Computed values

HSE06-D3//r2SCAN+rVV10 gives HNMe2 adsorbed on amorphous SiO2 with 4.1 OH per nm² (coverage 0.69 per nm², reacted: C2H8N (with H from the surface, unbound)) (remark: the same calculation in r2SCAN+rVV10 missed its lab check; one small patch, and a learned potential made the glass; the surface is metastable, as it has a lower form; other products may be lower) a reactive adsorption energy relative to the gas-phase molecule (negative = exothermic) of -1.07 eV.